Computed values

PBE run on η-AuSn4 (space group Ccce), +0.8% biaxial strain in the (010) plane finished: average DOS within approximately ±0.2 eV of the Fermi level = 0.447 states/eV per atom, average of the two in-plane principal stresses (tension taken as positive) = 0.246 GPa
PBE run on CoIrMn6N2 (space group Fm-3m) finished: average DOS within approximately ±0.2 eV of the Fermi level = 1.218 states/eV per atom, spin polarisation in the vicinity of the Fermi level = 5.61 %
PBEsol run on Co3Fe2Ni2Pt (space group Pmmm), biaxially strained by -2% in the (001) plane finished: average DOS within approximately ±0.2 eV of the Fermi level = 0.844 states/eV per atom, spin polarisation in the vicinity of the Fermi level = -53.00 %, largest on-site spin moment = 2.718 μB, elastic strain energy = 8.256 meV per atom, average of the two in-plane principal stresses (tension taken as positive) = -5.813 GPa
LDA (VWN) run on FeCl2 (space group R-3m), +0.75% biaxial strain in the (0001) plane finished: average DOS within approximately ±0.2 eV of the Fermi level = 0.871 states/eV per atom, average vF = 1.308 10⁵ m/s, spin polarisation in the vicinity of the Fermi level = -100 %, largest on-site spin moment = 3.496 μB [experiment: unstrained FeCl2 (hexagonal, R-3m): ordered moment = 4.4 μB (for Fe, neutron diffraction)]
rSCAN run on Co3Fe2Pt3 (space group P-4m2) finished: average DOS within approximately ±0.2 eV of the Fermi level = 0.621 states/eV per atom, spin polarisation in the vicinity of the Fermi level = -57.31 %, largest on-site spin moment = 3.263 μB
r²SCAN run on Re (space group P63/mmc), +1% [0001] uniaxial strain finished: average DOS within approximately ±0.2 eV of the Fermi level = 0.667 states/eV per atom, average vF = 5.715 10⁵ m/s, elastic strain energy = 2.771 meV per atom, σ (uniaxial, tension positive) = 5.928 GPa
vdW-DF-cx run on CNRuTi (space group P63mc), at 4 GPa finished: average DOS within approximately ±0.2 eV of the Fermi level = 0.444 states/eV per atom
PBE run on C2Ge2HfSi3 (space group P3m1) (remark: doubtful) finished: average DOS within approximately ±0.2 eV of the Fermi level = 0.116 states/eV per atom
vdW-DF2 run on AlBaGe (space group P-6m2) finished: average DOS within approximately ±0.2 eV of the Fermi level = 0.570 states/eV per atom, average vF = 4.785 10⁵ m/s
WC run on Nb3Sn2V3 (space group R32), biaxially strained by -0.8% in the (0001) plane finished: average DOS within approximately ±0.2 eV of the Fermi level = 1.417 states/eV per atom, elastic strain energy = 1.599 meV per atom, average of the two in-plane principal stresses (tension taken as positive) = -1.565 GPa
PBEsol run on Ag3Cu3Sn2 (space group R-3m) finished: average DOS within approximately ±0.2 eV of the Fermi level = 0.247 states/eV per atom
LDA run on PtSeTe (space group P3m1) finished: average DOS within approximately ±0.2 eV of the Fermi level = 0.350 states/eV per atom, average vF = 5.490 10⁵ m/s
PBEsol run on delta-Al3Ni2 finished: average DOS within approximately ±0.2 eV of the Fermi level = 0.269 states/eV per atom
WC run on K (space group Im-3m) finished: average DOS within approximately ±0.2 eV of the Fermi level = 0.751 states/eV per atom, average vF = 8.427 10⁵ m/s
WC+SOC run on ordered LaAg2Mg0.5Cd0.5 (space group P4/mmm) finished: average DOS within approximately ±0.2 eV of the Fermi level = 0.957 states/eV per atom
r²SCAN run on CuSbTi (space group P63/mmc) finished: average DOS within approximately ±0.2 eV of the Fermi level = 1.112 states/eV per atom